DFT results

With r²SCAN, we obtain for Mo5As4 (I4/m) a theoretical density of 8.49 g cm⁻³, an energy above the convex hull of competing phases of -74 meV atom⁻¹, a cohesive energy of 4.72 eV/atom and a DOS at the Fermi level of 0.41 per eV per atom.
With PBE, we obtain for ZrGa4 (P4/mmm) (no spin) a theoretical density of 6.77 g cm⁻³, a cohesive energy of 3.70 eV/atom and a DOS at the Fermi level of 0.39 per eV per atom.
With r²SCAN, we obtain for RhNbO₄ (P1̄) a theoretical density of 6.43 g cm⁻³, an energy above the convex hull of competing phases of 36 meV atom⁻¹ and a cohesive energy of 5.91 eV/atom.
Calculations on Cs₂LiCrI₆ (P3̄m1) with r2SCAN+rVV10 yield a theoretical density of 4.73 g cm⁻³, an energy above the convex hull of competing phases of -7 meV atom⁻¹ and a cohesive energy of 2.84 eV/atom.
With PBE, we obtain for PbCl₄ (P4₁2₁2) a theoretical density of 2.88 g cm⁻³, an energy above the convex hull of competing phases of 40 meV atom⁻¹ and a cohesive energy of 2.42 eV/atom.
With r2SCAN+rVV10, we obtain for UAsSe (P4/nmm) a theoretical density of 9.52 g cm⁻³, an energy above the convex hull of competing phases of -85 meV atom⁻¹, a cohesive energy of 5.24 eV/atom and a DOS at the Fermi level of 0.53 per eV per atom. In experiments on UAsSe (P4/nmm), the density is 9.831 g/cm³ (PbFCl type, X-ray diffraction).
With r2SCAN+rVV10, we obtain for CuCl₄ (P1̄) a theoretical density of 2.90 g cm⁻³, an energy above the convex hull of competing phases of 53 meV atom⁻¹ and a cohesive energy of 2.39 eV/atom.
With r2SCAN+rVV10, we obtain for BaSiP2 (I-42d) a theoretical density of 3.87 g cm⁻³ and a cohesive energy of 4.39 eV/atom.